First-principles data

Ru(0001) (clean surface), reaction EtSH → C2H5S* + H* (by C-H scission; EtSH = ethanethiol), 1.01 nm² supercell, gas pressure 10 Pa / transition-state theory on r²SCAN+rVV10 (remark: this method missed its lab check on sticking probabilities; a lower path may exist; assumes that the H is carried off; with estimated vibrations) / log10 of the net rate per site in s⁻¹ at 150 °C, for this reaction in the absence of competing ones 4.5 / log10 of the net rate per site in s⁻¹ at 250 °C, for this reaction in the absence of competing ones 4.5 / log10 of the net rate per site in s⁻¹ at 350 °C, for this reaction in the absence of competing ones 4.4 / log10 of the net rate per site in s⁻¹ at 450 °C, for this reaction in the absence of competing ones 4.4
amorphous SiO2 with 4.1 OH/nm², reaction O-H* + SiH2(NEt2)2 → O-SiH2(NEt2)* + HNEt2 (SiH2(NEt2)2 = bis(diethylamino)silane), 1.45 nm² supercell, gas pressure 10 Pa / transition-state theory on ωB97M-V//r²SCAN+rVV10 (remark: r2SCAN+rVV10 missed its lab check on sticking probabilities; one patch of a glass that a learned potential made; the reference surface relaxed to a lower form; the slab has a lower form) / log10 of the net rate per site in s⁻¹ at 150 °C, for this reaction in the absence of competing ones 4.2 / log10 of the net rate per site in s⁻¹ at 250 °C, for this reaction in the absence of competing ones 3.0 / log10 of the net rate per site in s⁻¹ at 350 °C, for this reaction in the absence of competing ones 1.9 / log10 of the net rate per site in s⁻¹ at 450 °C, for this reaction in the absence of competing ones 1.1
bare W(110), reaction Ru(dmbd)(CO)3 → C9H9O3Ru* + H* (by C-H scission; Ru(dmbd)(CO)3 = tricarbonyl(2,3-dimethylbutadiene)ruthenium), 1.13 nm² cell, gas at 10 Pa / transition-state theory on optB88-vdW//r²SCAN+rVV10 (remark: r2SCAN+rVV10 missed its lab check on sticking probabilities; assumes that the H is carried off; with estimated vibrations) / log10 of the net rate per site in s⁻¹ at 150 °C, for this reaction in the absence of competing ones 2.3 / log10 of the net rate per site in s⁻¹ at 250 °C, for this reaction in the absence of competing ones 3.9 / log10 of the net rate per site in s⁻¹ at 350 °C, for this reaction in the absence of competing ones 4.1 / log10 of the net rate per site in s⁻¹ at 450 °C, for this reaction in the absence of competing ones 4.1
amorphous Si3N4 surface with 4.3 NH2 nm⁻² and 4.3 NH nm⁻², reaction Ru(chd)(CO)3 → Ru(chd)(CO)2* + CO (Ru(chd)(CO)3 = tricarbonyl(1,3-cyclohexadiene)ruthenium) at a full inhibitor layer of butanal (bound by butanal → C4H8O*; 0.9 per nm²), 1.16 nm² supercell, gas pressure 10 Pa / transition-state theory on rev-vdW-DF2//r²SCAN+rVV10 (remark: not checked against measurements; an unconfirmed saddle; its edge-sharing tetrahedra may be unusually reactive; one patch of a glass that a learned potential made; the slab has a lower form; with estimated vibrations) / log10 of the net rate per site in s⁻¹ at 150 °C, for this reaction in the absence of competing ones -11.9 / log10 of the net rate per site in s⁻¹ at 250 °C, for this reaction in the absence of competing ones -9.8 / log10 of the net rate per site in s⁻¹ at 350 °C, for this reaction in the absence of competing ones -8.4
amorphous HfO2 with 6.7 OH/nm², reaction O-H* + HfCp(NMe2)3 → O-Hf(C5H5)(NMe2)2* + HNMe2 (HfCp(NMe2)3 = (cyclopentadienyl)tris(dimethylamido)hafnium), 1.19 nm² supercell, gas pressure 10 Pa / transition-state theory on r²SCAN+rVV10 (remark: this method missed its lab check on sticking probabilities; a lower path may exist; includes a rearrangement of the surface; one patch of a glass that a learned potential made) / log10 of the net rate per site in s⁻¹ at 150 °C, for this reaction in the absence of competing ones 4.1 / log10 of the net rate per site in s⁻¹ at 250 °C, for this reaction in the absence of competing ones 4.1 / log10 of the net rate per site in s⁻¹ at 350 °C, for this reaction in the absence of competing ones 4.0 / log10 of the net rate per site in s⁻¹ at 450 °C, for this reaction in the absence of competing ones 3.9
amorphous Al2O3 with 7.2 OH per nm², reaction O-[C3H9Si]* + Hf(NMe2)4 → O-Hf(NMe2)3* + [C3H9Si]NMe2 (Hf(NMe2)4 = tetrakis(dimethylamido)hafnium) at a full inhibitor layer of (dimethylamino)trimethylsilane (bound by SiMe3(NMe2) + H* → SiC3H9* + C2H7N; 2.7 per nm²), less one molecule per cell,, 1.11 nm² cell, gas at 10 Pa / transition-state theory on rev-vdW-DF2//r²SCAN+rVV10 (remark: not checked against measurements; one patch of a glass that a learned potential made; the slab has a lower form; with estimated vibrations) / log10 of the net rate per site in s⁻¹ at 150 °C, for this reaction in the absence of competing ones -12.7 / log10 of the net rate per site in s⁻¹ at 250 °C, for this reaction in the absence of competing ones -11.5 / log10 of the net rate per site in s⁻¹ at 350 °C, for this reaction in the absence of competing ones -10.7